Simulation summary

- SbAl3N2P2 in P3m1: r2SCAN+D4 density of states N(E) averaged over approximately E_F ± 0.2 eV 0.173 states/eV per atom
- Sr2HfNiO6 in P4/mmm, -1.5% biaxial strain in the (110) plane: PET-OMat-S (machine-learned potential) strain energy 4.820 meV atom⁻¹, mean in-plane stress (negative in compression) -4.053 GPa
- TaMnCoRh in I-4m2: TM (remark: doubtful: it includes the strain energy of another functional's geometry) ΔH_f -0.21 eV per atom
- HfSi in P63/mmc: PBEsol density of states N(E) averaged over approximately E_F ± 0.2 eV 0.174 states/eV per atom, avg. Fermi velocity v_F 4.403 10⁵ m/s, Voigt–Reuss–Hill shear modulus 18.80 GPa, Hill-averaged Young's modulus 52.91 GPa, relative energy vs. the Pnma polymorph 770.3 meV atom⁻¹, Hill-averaged Poisson ratio 0.407